Computed values

r²SCAN gives a (110) slab of Mg2NiCu in Fm-3m (4.3 Å thick film) a work function φ of 3.49 eV. r²SCAN predicts that a neutral vacancy on the Ca sublattice (V_{Ca}) (8-fold site) in Ca3Cu2O4Br2 in I4/mmm (33 atoms/cell) has a N(E) within ~0.4 eV of EF of 0.192 states/eV per atom. r2SCAN+SOC predicts that Li substituting for Ir in B2 IrAl in Pm-3m (1 in 16) has a N(E) within ~0.4 eV of EF of 0.160 states/eV per atom. rVV10 gives HfPt3S8 in C2/m an arithmetic mean of the Voigt and Reuss shear moduli of 23.52 GPa, a Hill-averaged Young's modulus of 59.76 GPa and a Poisson's ratio (Hill) of 0.270. PBEsol gives MgCdZn4O6 in C2/m a calculated Eg (direct) of 0.928 eV. HSE06 gives a neutral N vacancy (site 1 of 3) in In2Al2N3P in Pm (32-atom cell, from the pure elements) (remark: doubtful: it includes the strain energy of another functional's geometry) a formation energy of 1.23 eV. r2SCAN+D3(BJ) predicts that Sc2NO in C2/c has a cell volume per atom of 11.0 A^3/atom. optB88-vdW gives a (110) slab of TaAl in I4_1/amd (11.1 Å thick film) a work function φ of 4.24 eV. optB86b-vdW gives the (100) surface of LaPtInGa2 in P4/nmm (8.8 Å film) (remark: doubtful: it includes the strain energy of another functional's geometry) a γ_surf of 1.15 J/m². PBEsol predicts that the (100) surface of NbNi4 in Imma (7.6 Å film) has a work function φ of 4.83 eV. HSE06 gives distrontium stannate (Sr2SnO4) in P4_2/ncm a unit cell dimension a of 5.783 Å and a lattice parameter c of 12.47 Å. PET-MAD-S 1.6 (machine-learned potential) gives Mg5Y in R32 a cell volume per atom of 24.9 A^3/atom. HSE06 predicts that SrMgSe2 in R-3m has a ΔHf of -1.78 eV/atom. MS1 predicts that the (100) surface of BaI4 in P-1 (17.2 Å film) has an ionization potential of 6.14 eV. r²SCAN gives Cd4SeSPo2 in I-4 an electron effective mass m* of 0.04 mₑ. MACE-MPA-0 (machine-learned potential) predicts that a neutral Sc-on-Ag antisite defect (Sc_{Ag}) (next to 11 Ag and 1 Sc) in ScAg8 in I4/mmm (in the silver-rich limit, using a cell of 27 atoms) has a formation energy of 0.16 eV. r2SCAN+rVV10 gives Ge substituting for P in NiPSe3 in C2/m (1 in 6) (remark: not the ground state) a total spin moment ms of the cell of 11 μ_B and a max. atomic spin moment ms of 1.300 μ_B. MACE-MPA-0 (machine-learned potential) gives a neutral vacancy on the Cu sublattice (V_{Cu}) in Hf4RhCu in P4/mmm (24-atom simulation cell, with respect to the elemental phases) a formation energy of 1.42 eV. PBEsol gives Ga5Al2Sb7 in I-4m2 a single-crystal elastic constant C13 of 38.10 GPa, a single-crystal elastic constant C33 of 79.93 GPa, a single-crystal elastic constant C44 of 38.42 GPa, a Poisson's ratio (Hill) of 0.254 and a HV (empirical estimate) of 4.630 GPa. r²SCAN gives Co substituting for Ni in BaIrNiSi2 in I-4m2 (1 in 5) a substitution energy E_sub of 0.08 eV. LDA gives a (11-20) slab of CdInSbSe in R3m (13.4 Å thick film) an ionization potential of 5.14 eV. HSE06 predicts that a (110) slab of ordered IrIn0.5Ga0.5 in P4/mmm (6.3 Å thick film) has a N(E) within ~0.2 eV of EF of 0.511 states/eV per atom. PBEsol predicts that Li3TaNb2Co3Al3 in Imm2 has a cell volume per atom of 12.8 A^3/atom. HSE06 gives a (001) film of Pd2Au4In3 (~8 Å thick, indexed on the ordered crystal's axes, outermost In replaced by Sn) a work function φ of 4.58 eV. rev-vdW-DF2 predicts that A15 Nb3Ir has a N(E) within ~0.4 eV of EF of 0.770 states/eV per atom. r²SCAN predicts that a neutral vacancy on the N sublattice (V_{N}) (site 2 of 4) in ordered W0.75Mo1.25N in Pmm2 (24 atoms/cell) has a N(E) within ~0.4 eV of EF of 0.545 states/eV per atom. HISS gives Ti substituting for In in alpha′-Ag3In in Pm-3m (1 in 8) a N(E) within ~0.4 eV of EF of 0.276 states/eV per atom. PBEsol gives Zr incorporated on the Ta sublattice (Zr_{Ta}) in tantalum monoboride (TaB) in Cmcm (1 out of 14) a N(E) within ~0.4 eV of EF of 0.193 states/eV per atom. r2SCAN+D3(BJ) predicts that a sheet of In2TeS in R3m (3 layers) has a calculated Eg of 0.60 eV. PBEsol gives a neutral In-on-Ir antisite in Mg2IrInO6 in R3 (40-atom cell) (remark: not the ground state) a total spin moment ms of the cell of 8 μ_B and a max. atomic spin moment ms of 1.096 μ_B. AM05 predicts that Ag3PS3 in R3c (remark: doubtful: it includes the strain energy of another functional's geometry) has a ΔHf of -0.04 eV/atom. HSE06 predicts that a neutral vacancy on the Ca sublattice (V_{Ca}) in a sheet of Sr2CaI6 (45 atoms/cell) has a CBM depth below vacuum of 5.60 eV.